Simulation summary

the reactant complex of the gas-phase oxidative addition RhCl(CO)2 + Cl2 → RhCl3(CO)2 (singlet) was studied in ωB97X-D3(BJ), where its length of the chlorine–chlorine bond that breaks during the reaction equals 2.00 angstrom, its Mayer BO for the Cl-Cl bond that undergoes cleavage equals 1.05, its Rh–Cl bond length (shorter bond formed by the reaction) equals 2.41 angstrom, its Mayer bond order (MBO) of the shorter Rh–Cl bond made in the reaction equals 0.36, its Rh–Cl distance for the longer bond formed in the reaction equals 3.67 angstrom and its rhodium–chlorine Mayer bond order for the longer bond formed during the reaction equals 0.00.